Calculated properties

formula & system & functional & remark & energy at the top of the minimum-energy path relative to the unreacted neutral site and isolated H$_2$ [eV] \\
\hline
O vacancy near the o-HfO$_2$(100)/a-SiO$_2$ interface & 0.7 Å into the orthorhombic HfO2 from interface 1, total charge 0, reaction: among the atoms of the O vacancy + H2, a step that breaks O-Si and forms Hf-O and Hf-H & r2SCAN+rVV10 & one path at one site in one model; a more direct path may be much lower; a doubtful saddle; no saddle lies above both ends; not checked against measurements & -0.34 \\